Computed values

With r2SCAN, we obtain for an In atom (bonded to 5 O; 3.24 Å from the defect) at an O vacancy (charge +2; the missing O was bonded to 1 In, 1 Ga and 1 Zn; nearest metals In at 2.1 Å, Ga at 2.1 Å, Zn at 2.4 Å, In at 3.2 Å and Ga at 3.3 Å) in amorphous In-Ga-Zn oxide (In:Ga:Zn = 3:1:1) (remark: such values missed their lab check, which had only other elements; a learned potential made the glass) a nuclear quadrupole interaction constant C_Q(¹¹⁵In) of -145 MHz and an EFG asymmetry parameter η of 0.85.